Simulation summary

WMo2PtN (space group P4/mmm) by r2SCAN → width of hyperbolic range 0.00 eV, mean interband ε2 from 800 to 2500 nm 53
DyPt2Si2 (space group I4/mmm) by r2SCAN → width of hyperbolic range 0.00 eV, mean interband ε2 from 800 to 2500 nm 30
La2Cu3Zn2 (space group C2/m) by r2SCAN → width of hyperbolic range 0.00 eV, mean interband ε2 from 800 to 2500 nm 49
CaAgIn3 (space group P2_1/m) by r2SCAN → width of hyperbolic range 0.00 eV, mean interband ε2 from 800 to 2500 nm 43
HfPtZn2 (space group Cmcm) by r2SCAN → width of hyperbolic range 0.00 eV, mean interband ε2 from 800 to 2500 nm 40
CaLaPt4In2 (space group P-6m2) by r2SCAN → width of hyperbolic range 0.00 eV, mean interband ε2 from 800 to 2500 nm 40
WPd4Cu (space group Pmmm) by r2SCAN → width of hyperbolic range 0.00 eV, mean interband ε2 from 800 to 2500 nm 44
SrCuGe (space group I41md) by r2SCAN → width of hyperbolic range 0.00 eV, mean interband ε2 from 800 to 2500 nm 18
Ca2RhAg3 (space group R-3m) by r2SCAN → width of hyperbolic range 0.00 eV, mean interband ε2 from 800 to 2500 nm 33
MnRh3Al2 (space group P4/mmm) by r2SCAN → width of hyperbolic range 0.00 eV, mean interband ε2 from 800 to 2500 nm 33
Sr3PdIn3Ge2 (space group P-62m) by r2SCAN → width of hyperbolic range 0.00 eV, mean interband ε2 from 800 to 2500 nm 23
Pd7GeP2 (space group I4/mmm) by r2SCAN → width of hyperbolic range 0.00 eV, mean interband ε2 from 800 to 2500 nm 37
Sc4PdCu3 (space group P4/mmm) by r2SCAN → width of hyperbolic range 0.00 eV, mean interband ε2 from 800 to 2500 nm 19
Hf3NbRh2 (space group P4/mmm) by r2SCAN → width of hyperbolic range 0.00 eV, mean interband ε2 from 800 to 2500 nm 47
CuIn (space group P6/mmm) by r2SCAN → width of hyperbolic range 0.00 eV, mean interband ε2 from 800 to 2500 nm 40
Y3ZrP4 (space group Cmmm) by r2SCAN → width of hyperbolic range 0.00 eV, mean interband ε2 from 800 to 2500 nm 3.3
Pd6SnTe (space group P4/mmm) by r2SCAN → width of hyperbolic range 0.00 eV, mean interband ε2 from 800 to 2500 nm 36
Ca2Pt4GaSn3 (space group P-4m2) by r2SCAN → width of hyperbolic range 0.00 eV, mean interband ε2 from 800 to 2500 nm 41
Zr3Rh2Cu (space group Cmmm) by r2SCAN → width of hyperbolic range 0.00 eV, mean interband ε2 from 800 to 2500 nm 42
Y4As2PTe (space group P2/m) by r2SCAN+rVV10 → width of hyperbolic range 0.00 eV, mean interband ε2 from 800 to 2500 nm 0.87
Sr2RhZn3Ge4 (space group P-4m2) by r2SCAN → width of hyperbolic range 0.00 eV, mean interband ε2 from 800 to 2500 nm 33
Sr3ZnIn (space group Cmcm) by r2SCAN → width of hyperbolic range 0.00 eV, mean interband ε2 from 800 to 2500 nm 37
Ag5Zn6Al (space group Immm) by r2SCAN → width of hyperbolic range 0.00 eV, mean interband ε2 from 800 to 2500 nm 32
CaNi3Ga2 (space group P6/mmm) by r2SCAN → width of hyperbolic range 0.00 eV, mean interband ε2 from 800 to 2500 nm 41
Mg6Cu7 (space group R-3m) by r2SCAN → width of hyperbolic range 0.00 eV, mean interband ε2 from 800 to 2500 nm 45
Ta6RhPt5 (space group Immm) by r2SCAN → width of hyperbolic range 0.00 eV, mean interband ε2 from 800 to 2500 nm 22
Sc4RhAg2In (space group R-3m) by r2SCAN → width of hyperbolic range 0.00 eV, mean interband ε2 from 800 to 2500 nm 30
YPd4GaAl2 (space group R-3m) by r2SCAN → width of hyperbolic range 0.00 eV, mean interband ε2 from 800 to 2500 nm 43
FeNiP (space group P4/nmm) by r2SCAN → width of hyperbolic range 0.00 eV, mean interband ε2 from 800 to 2500 nm 37
La3NiSn (space group P6_3/mmc) by r2SCAN → width of hyperbolic range 0.00 eV, mean interband ε2 from 800 to 2500 nm 36
MgHfNi2 (space group P4/mmm) by r2SCAN → width of hyperbolic range 0.00 eV, mean interband ε2 from 800 to 2500 nm 19
CoNiCu (space group P4/nmm) by r2SCAN → width of hyperbolic range 0.00 eV, mean interband ε2 from 800 to 2500 nm 44